Calculated properties

| Formula | Space group | Case | Functional | Outward displacement from the bulk site (normal to the vicinal surface) [Å] | Mean change in its bond lengths from the bulk [%] | Centre of its occupied d states (relative to the Fermi level) [eV] |
|---|---|---|---|---|---|---|
| Ti | P63/mmc | loosely packed step along the [1-100] direction on the (0001) facet, vicinal (11-27) (terrace width 5.1 Å), single-layer steps of two alternating kinds, no reconstruction, Ti site with CN 9 (cutoff 3.41 Å) | PBEsol | 0.08 | -0.3 | -1.02 |
| Rh | Fm-3m | kink in the {100}-microfaceted close-packed step (A step) on the (111) surface, averaged over rhodium atoms having 10 neighbors within a 3.20 Å radius, from high-index (659) without reconstruction, 9.3 Å between kinks, terraces of width 8.8 Å | PBEsol | 0.04 | 0.0 | -2.68 |